r2SCAN+rVV10 gives the reaction Co* + CH3CN(g) → Co(CH3CN)* at a top Co atom (originally bonded to 5 Cl) on (10$\bar{1}$4) CoCl$_2$ surface (simulation cell with a 1.49 nm² cross-section parallel to the surface) (remark: not checked against measurements) a reaction energy of the ligand's uptake of -0.83 eV. HSE06 on r2SCAN+rVV10 geometries gives Pca2₁ HfO$_2$ with 3.12% Ba on cation sites, compensated by vacancies on 1.56% of O sites ((111) layer under equibiaxial strain of -1%, one Hf$_{31}$BaO$_{63}$ special quasi-random cell, domain-wall-free switching through Pbcm with oxygen displaced across the cation layers) a computed band gap (at the transition state) of 5.19 eV. harmonic transition-state theory on r2SCAN+rVV10//rev-vdW-DF2 gives the reaction CH2NH2* → CH2* + NH2* on Mo/Si-terminated tetragonal MoSi2(110) (remark: the same calculation in rev-vdW-DF2 missed its lab check on barriers) a log10 of the forward rate constant in s⁻¹ (200 °C) of 1.2, a log10 of the forward rate constant in s⁻¹ (300 °C) of 3.4, a log10 of the forward rate constant in s⁻¹ (400 °C) of 4.9 and a log10 of the backward rate constant in s⁻¹ (300 °C, per site at unit coverages) of -5.0. transition-state theory on HSE06-D3(BJ)//r2SCAN+rVV10 gives the reaction N-H* + Ru(EtCp)2 → N-Ru(EtCp)* + EtCpH (Ru(EtCp)2 = bis(ethylcyclopentadienyl)ruthenium) at a full inhibitor layer of HCOOH (bound by HCOOH + NH2* → CHO2* + NH3; 4.3 per nm²), less one molecule per cell, on amorphous Si$_3$N$_4$ with 4.3×10¹⁴ cm⁻² NH$_2$ and 4.3×10¹⁴ cm⁻² NH (1.16 nm² surface unit cell, gas-phase pressure of 10 Pa) (remark: not checked against measurements; an unconfirmed saddle; crowded by its periodic images; its edge-sharing tetrahedra may be unusually reactive; one patch of a glass that a learned potential made; the slab has a lower form; with estimated vibrations) a Arrhenius activation energy of the reaction from the adsorbed state (250 °C) of 2.96 eV and a log10 of the rate constant of the reaction from the adsorbed state in s⁻¹ (250 °C) of -15.5. RPA@PBEsol//r2SCAN+rVV10 gives NH$_3$ on clean Si(111)-(2×2) with adatoms and rest atoms (non-dissociative adsorption, θ = 0.65 nm⁻²) (remark: this method missed its lab check) an adsorption energy (negative if bound) of -0.76 eV. optB88-vdW//rev-vdW-DF2 gives the Al(N,N'-dimethylacetamidinate)(CH$_3$) fragment on Al/Ir-terminated IrAl(110) (Me-amd: N,N'-dimethylacetamidinate) (remark: the same calculation in rev-vdW-DF2 missed its lab check) a formation energy (against Al(s), CH4(g), NH3(g) and H2(g)) of 1.45 eV. r2SCAN+rVV10 gives a free-standing (211) film of 3 cation layers cut from antipolar orthorhombic (Pbca) ZrO2 (indexed on a 10.1 × 5.3 × 5.1 Å cell, bare) (remark: this method missed its lab check) a change from the bulk in the spacing between cation layers 1 and 2 (counted from the surface, mean of both faces) of 0.4 %. r2SCAN+rVV10 gives the etch step (*Cl)2(*N)GaCl → the surface without it + GaCl3(g) (GaCl3 leaving; once the site has reacted with 3 Cl2) on clean GaN(10$\bar{1}$0) surface (computational cell spanning 0.99 nm² in the surface plane) (remark: it's only for a move to another site; the saddle may be that of another motion; so low a frequency is only rough) a lower bound on the transition state's imaginary frequency of 38 cm-1. r2SCAN+rVV10 predicts that the reaction Al (adatom) + Si (top layer) → Al (top layer) + Si (adatom) (an adatom's exchange into the top layer) on clean strained Si(001)-(2×1), ε$_∥$ = −1.5% (cell cross-section 2.29 nm² parallel to the surface) (remark: not checked against measurements; a lower path may exist) has an activation barrier of 1.62 eV and a reverse barrier (from an intermediate) of 1.23 eV. r2SCAN on HSE06 geometries predicts that a Zn-on-Ga antisite defect in ZnGaInO$_4$ (space group #10) (Ga and Zn ordered in rows, charge +1, spin 1, about Cs symmetry, nucleus: Zn with 4 O at 1.94 to 1.99 Å, 2.47 Å from the atom with the most spin, mean of 2 alike) (remark: a mean over unlike nuclei or directions) has a net spin on the atom (in its Voronoi cell) of 0.038 electrons. r2SCAN on r2SCAN+rVV10 geometries gives a C atom (bonded to 3 H and C) of intact adsorbed EtOH on clean TiN(100) (at a coverage of 0.86/nm²) (remark: the hole is probably overscreened in this small cell) a Bader charge of C (with the core hole, counting its charge) of -1.17 e and an adsorbate's gain of Bader electrons with the core hole (which overstates the charge transfer) of 0.59. r2SCAN+rVV10 predicts that a (11$\bar{2}$0) slab in vacuum with 5 cation layers cleaved from bulk wurtzite ZnO (space group P6_3mc) (nothing adsorbed on either face) (remark: not checked against measurements; the k-mesh can miss a band edge) has an ionisation energy (mean of both faces) of 6.23 eV, an electron affinity (mean of both faces) of 4.51 eV and a computed band gap (counting any surface states) of 1.72 eV. r2SCAN+rVV10//rev-vdW-DF2 gives Al(CH3) adsorbed on Mo(111) (remark: the same calculation in rev-vdW-DF2 missed its lab check) a formation energy (against Al(s), CH4(g) and H2(g)) of -1.33 eV. transition-state theory on rev-vdW-DF2//r2SCAN+rVV10 predicts that the reaction Hf(OtBu)4 → C16H35HfO4* + H* (by C-H scission; Hf(OtBu)4 = tetrakis(tert-butoxo)hafnium) at a full inhibitor layer of pyridine (bound by pyridine → pyridine*; 2.5 per nm²), less one molecule per cell, on bare ruthenium(0001) (1.57 nm² surface unit cell, gas-phase pressure of 10 Pa) (remark: not checked against measurements; assumes that the H is carried off; with estimated vibrations) has a log10 of the net rate per site in s⁻¹, ignoring competing reactions (150 °C) of -3.0, a log10 of the net rate per site in s⁻¹, ignoring competing reactions (250 °C) of -3.5 and a log10 of the net rate per site in s⁻¹, ignoring competing reactions (350 °C) of -3.9. HSE06 on r2SCAN geometries gives an In atom (bonded to 6 O; 3.58 Å from the defect) at an O vacancy (charge +2; the missing O was bonded to 4 In; nearest metals In at 2.3 Å, In at 2.4 Å, In at 2.5 Å, In at 2.6 Å and In at 3.6 Å) in amorphous indium gallium zinc oxide with an atomic ratio of In:Ga:Zn = 3:1:1 (remark: such values missed their lab check, which had only other elements; a learned potential made the glass; the sign means little, as η is near 1) a quadrupole coupling C_Q of ¹¹⁵In of -133 MHz. r²SCAN predicts that SiC (space group #186) (4H, compression ∥ [10$\bar{1}$0], uniaxial stress condition) has a transverse strain (along [-12-10], at 12% compressive strain) of 4.3 %, a transverse strain (along [-12-10], at 14% compressive strain) of 5.6 %, a transverse strain (along [-12-10], at 16% compressive strain) of 7.4 %, a transverse strain (along [-12-10], at 16.6% compressive strain) of 7.9 %, a transverse strain (along [-12-10], at 17.3% compressive strain) of 8.8 % and a transverse strain (along [-12-10], at 18% compressive strain) of 9.6 %. r2SCAN + Boltzmann transport with electron-phonon scattering gives PtGe$_2$ (space group #58) (axis convention c < a < b) (remark: this method missed its lab check) a phonon-limited resistivity at 295 K (along a) of 32.0 μΩ cm, a phonon-limited resistivity at 295 K (along b) of 18.4 μΩ cm, a phonon-limited resistivity at 295 K (along c) of 39.6 μΩ cm, a phonon-limited resistivity at 295 K (from the conductivity's mean over directions) of 27.1 μΩ cm and an electron mean free path at 295 K, as ρλ over the phonon-limited resistivity of 6.06 nm. ωB97M(2)//PBE0-D3(BJ) gives the gas-phase reaction Rh(allyl)(C2H4)2 → Rh(C2H4)2 + allyl (remark: not checked against measurements; far from the other functionals) a bond dissociation enthalpy at 298 K of 297.9 kJ/mol. r2SCAN+rVV10 predicts that one Ti adatom on free-standing monolayer h-BN with a Stone-Wales defect (adsorption site on approach from below) (remark: the atom heals the defect) has a Bader charge of Ti of 0.91 e, a Hirshfeld moment of Ti of 1.89 μB, a net spin moment of 2 μB, a shortest Ti-N distance of 2.18 Å and a shortest Ti-B distance of 2.19 Å. rev-vdW-DF2 gives N(CH$_3$)$_2$ group transfer from adsorbed Al(N(CH$_3$)$_2$)F$_2$ to the Al-terminated RuAl(100) surface leaving adsorbed AlF$_2$ (remark: this method puts whole depositions too far uphill) a reaction energy (each species adsorbed separately) of 1.03 eV. HSE06 on r2SCAN geometries predicts that an O atom (bonded to 3 In and 1 Ga; 2.48 Å from the defect) at interstitial H (charge -1; as a hydroxyl; nearest metals In at 2.5 Å, Ga at 2.5 Å, In at 2.6 Å, In at 2.6 Å and In at 2.9 Å) in amorphous InGaO_x (In/Ga = 2/1) (remark: such values missed their lab check; a learned potential made the glass; it may ionize in a larger cell; metals trap two of the electrons, and in HSE06 such forms are almost never as stable as charge +1; includes a lasting rearrangement of the glass) has a quadrupole coupling C_Q of ¹⁷O of 2.54 MHz. r2SCAN with HSE06 band edges + a polaron self-interaction correction gives a Hf atom occupying a B lattice site in Al$_7$BN$_8$ (space group #8) (atomically ordered alloy) (remark: this method missed its lab check on levels) a zero phonon line (hole capture at charge 0) of 4.16 eV, a relaxation energy (hole capture at charge 0) of 0.76 eV, a mean phonon energy (hole capture at charge 0) of 81 meV, a lower bound on the Huang Rhys factor (hole capture at charge 0) of 9.3, a classical barrier to nonradiative capture (hole capture at charge 0) of 3.84 eV and an emission width at 300 K (hole capture at charge 0) of 0.61 eV. r2SCAN+rVV10 predicts that the reaction HfCp(OMe)3 → Hf(C5H5)(OMe)2* + OMe* (HfCp(OMe)3 = (cyclopentadienyl)trimethoxohafnium) on a-HfO$_2$ (6.7 OH/nm²) (cell footprint 1.19 nm²) (remark: this method missed its lab check on barriers; a lower path may exist; one patch of a glass that a learned potential made) has an activation barrier (from the adsorbed state) of 1.34 eV and a transition-state energy (relative to the separated reactants) of -1.56 eV. r²SCAN gives Cl migration by the vacancy mechanism in α-quartz GeO2 (space group P3121) (path: the lowest for long-range travel along one line, on O's site, paired with a vacancy of O, charge +1) (remark: a rival form or path lies close; not checked against measurements) a migration volume (positive if pressure raises the barrier) of -0.7 Å³, a slope of the migration barrier with tensile biaxial strain in the (001) plane of -17 meV/%, a slope of the migration barrier with tensile strain under uniaxial stress along [100] (minimum over orientations) of -13 meV/% and a slope of the migration barrier with tensile strain under uniaxial stress along [100] (maximum over orientations) of 9 meV/%.